Simulation summary

HSE06 on r²SCAN+rVV10 geometries predicts that an unsupported 8-cation-layer (101) slab cleaved from ferroelectric o-Hf0.5Zr0.5O2 (Pca21) (polar axis c, Hf and Zr in alternate planes, with 1 × (O²⁻ added on the positive face and O²⁻ taken off on the negative face) per 37 Å² cell) (remark: not checked against measurements; it may have no barrier to the lower form; only metastable; the k-mesh can miss a band edge) has an ionization potential of the positively poled surface of 7.45 eV, an ionisation energy at the polarisation's negative face of 4.79 eV, an EA (positive polar face) of 3.97 eV, an electron affinity (negative polarization face) of 1.30 eV and a calculated bandgap (counting any surface states) of 3.5 eV.

HSE06 on r²SCAN+rVV10 geometries gives an unsupported 4-cation-layer (011) slab cleaved from ferroelectric o-ZrO2 (Pca21) (polar axis along c, clean surfaces, labeled by the as-cut polarization) (remark: not checked against measurements; the film left that phase as it relaxed, and what it became depends on the search; the k-mesh can miss a band edge) an ionization potential of the positively poled surface of 7.02 eV, an ionisation energy at the polarisation's negative face of 7.02 eV, an EA (positive polar face) of 1.83 eV, an electron affinity (negative polarization face) of 1.83 eV and a calculated bandgap (counting any surface states) of 5.2 eV.